Task: estimate the r2SCAN meta-GGA result for trigonal Co2Al3 (P-3m1) (-1% biaxial strain in the (11-20) plane).
Answer: average DOS within approximately ±0.2 eV of the Fermi level 0.744 states/eV per atom, energy relative to the unstrained structure 2.734 meV atom⁻¹ and avg. in-plane stress (+ = tension) -3.301 GPa

Task: estimate the DFT (PBEsol) result for tetragonal NbW2Al5 (P4/mmm) (remark: doubtful: the cell is unstable against strain in DFT).
Answer: elastic constant C11 158.1 GPa, elastic constant C12 216.8 GPa, elastic constant C13 132.5 GPa, elastic constant C33 208.5 GPa and elastic constant C44 102.2 GPa